Calculated properties

CsCl in F-43m was studied in r2SCAN (remark: doubtful: it includes the strain energy of another functional's geometry), where its E − E_rocksalt equals 126.6 meV per atom.

h-ScN in P63/mmc (started as wurtzite) was studied in LDA (remark: doubtful: it includes the strain energy of another functional's geometry), where its E − E_rocksalt equals 160.0 meV per atom.

Within PBEsol, B1 AgCl (P21/m starting geometry) is found to have an E − E_rocksalt of 0.02 meV per atom.

Within PBE, WC-type NbN (remark: doubtful: it includes the strain energy of another functional's geometry) is found to have an E − E_rocksalt of -180.7 meV per atom.